Formula & Space group & Functional & Result \\
\hline
Mn$_2$TaS$_6$ & C2/m & r²SCAN+rVV10 & log moment slope with log volume 0.38; hydrostatic bulk modulus 29.4 GPa \\
Ti$_3$Sb & Pm$\bar{3}$n & DFT-r2SCAN & mean spins with what they induce (Ti) 0.86 μB \\
K$_2$GeF$_6$ & P6$_3$mc & DFT-r2SCAN & electron mass (in the ab plane) 0.65 m_e; electron mass (along c) 0.70 m_e \\
RbNaNbCl$_6$ & P$\bar{3}$1c & r²SCAN+rVV10 & quadrupole coupling size (Na) 0.716 MHz; highest NQR line (Na) 0.362 MHz; field gradient Vzz (Nb) 14.2 ×10²¹ V/m²; field gradient's asymmetry (Nb) 0.03; quadrupole coupling size (Nb) 110 MHz; highest NQR line (Nb) 18.3 MHz \\